First-principles data

alpha-quartz GeO2 (P3121), Hf on Ge's site next to N on O's site, charge +1, spin 1, about C1 symmetry / r2SCAN on HSE06 geometries / total spin-up minus spin-down population of the Ge atoms 0.00 electrons / total spin-up minus spin-down population of the Hf atoms -0.02 electrons / total spin-up minus spin-down population of the N atoms 1.85 electrons / total spin-up minus spin-down population of the O atoms 0.17 electrons
zinc-blende SiGe (F-43m), Mn on Si's site, an ordered alloy, charge 0, spin 3/2, about C3v symmetry / PBEsol on HSE06 geometries (remark: may be spin-contaminated; sensitive to the k-mesh) / total spin-up minus spin-down population of the Ge atoms -0.48 electrons / total spin-up minus spin-down population of the Mn atoms 3.69 electrons / total spin-up minus spin-down population of the Si atoms -0.21 electrons